formula  space group  system  method  remark  result
hexagonal SrPt3Al2  P6/mmm  -  DFT-PBEsol  -  net spin moment 0.0 Bohr magnetons per atom
cubic Sc32OsSb31  Im-3m  -  DFT-PBEsol  -  atomic volume 23 A^3/atom
tetragonal Zr5SiSb2  I4/mcm  -  r²SCAN+rVV10  -  atomic volume 21 A^3/atom
monoclinic Bi2OSe2  C2/m  -  r²SCAN+D4  -  ΔEf -0.7 eV atom⁻¹
trigonal ordered HgTe0.8S0.2  P3m1  -  a learned potential, harmonic, on a structure that the potential relaxed and DFT didn't  -  minimum optical mode frequency at Γ from a machine-learning force field (MLFF, imaginary modes negative) 10 cm⁻¹; ML-potential frequency of the top Gamma-point phonon excluding the LO shift 266 cm⁻¹; phonon ω_min over cell-doubling q (ML potential, < 0 if imaginary) -7 cm⁻¹; imaginary soft-mode frequency from an ML potential (most negative value, 0 if none) -7 cm⁻¹; MLIP maximum phonon frequency 267 cm⁻¹
rhombohedral La2MgAl3(01-15)  R-3m  -  r²SCAN+rVV10  -  WF 3.4 eV
orthorhombic La2Ni2Ag  Cmmm  -  r²SCAN+rVV10  -  net spin moment 0.0 Bohr magnetons per atom
zircon-type YAsO4  I41/amd  (100) surface, atoms: as cut, against: GaAs  DFT (r2SCAN)  -  E_vac − E_VBM (semilocal DFT) 8.01 eV; electron affinity Eea calculated with a semilocal XC functional 3.07 eV
orthorhombic ordered CdSe0.25S0.75  Pmn2_1  interstitial cobalt atom (Co_{i})  r²SCAN+rVV10  may include the filling of a band  binding energy of a single interstitial Co atom -2.71 eV
tetragonal Th4AlGe(211)  I422  -  RPBE  on the ThAl side of (211), nearest to Al and Th  activation barrier Ea for dissociating gaseous N2 on the surface, calculated with the RPBE functional 0.03 eV
cubic MgNb3Ru4(110)  Im-3m  slab: large  RPBE  -  H adsorption energy (RPBE) -0.69 eV; N adsorption energy (RPBE) -1.66 eV; ΔE_H* − ΔE_N* (RPBE) 0.979 eV
AlAs3O6  Cc  -  r²SCAN+rVV10  -  rigidity modulus 12 GPa; Young modulus 31 GPa
La2IrO6  P212121  (102) surface  DFT (r2SCAN)  -  surface energy γ 0.9 J m-2
rhombohedral Cu3Sn3S8  R-3m  -  DFT (r2SCAN)  -  largest local moment 0.37 Bohr magnetons; μ0M 0.04 T; absolute DOS spin polarization at EF 100 %; lowest energy among non-FM spin configurations, referenced to FM 14 meV per magnetic atom
triclinic Lu11Y12HfO26(O2)11(1-11)  P1  -  DFT (r2SCAN)  -  surface energy γ 1.1 J m-2
orthorhombic Sc2BiTe(210)  Pbcm  -  r²SCAN+rVV10  -  surface energy γ 0.9 J m-2
β-V2N  P-31m  isolated Ag solute atom  DFT (r2SCAN)  -  ΔH_sol(Ag on V site) 3.76 eV; solution energy of Ag on the V site at saturation 3.76 eV; ΔV per Ag-for-V substitution 6.0 Å^3; solute–vacancy binding energy of Ag substituting for V 1.76 eV
Ag2CuAsS4  I-4  -  hybrid DFT (HSE06)  -  computed lowest direct bandgap 1.35 eV; computed Eg (with SOC) 1.34 eV
cubic ordered Mg0.75Cd0.25Se  P-43m  arsenic at the selenium position (As_{Se})  the study of a defect in HSE06 (with r²SCAN+rVV10's lattice and size correction)  -  HSE06 donor charge transition level below the conduction band minimum 2.20 eV; acceptor transition level of the defect above the valence band maximum (HSE06) 1.34 eV; HSE06-calculated depth ΔE of the deepest defect level from the closer of Ec and Ev 1.34 eV
tetragonal Hf3Se2  I4/mmm  -  vdW-DF-cx  -  atomic volume 20 A^3/atom
monoclinic Y3C  C2/m  -  r²SCAN+D4  -  bulk modulus B 54 GPa
Mg32C15P  Im-3m  -  r²SCANh  -  ΔEf 0.1 eV atom⁻¹
NaCl-type ThGe(100)  -  -  r²SCAN+rVV10  -  WF 4.0 eV
monoclinic MgZn2S3  Cc  neutral zinc vacancy (V_{Zn}), μ_Zn at the Zn-rich limit  DFT (r2SCAN)  -  defect formation enthalpy ΔHf 4.8 eV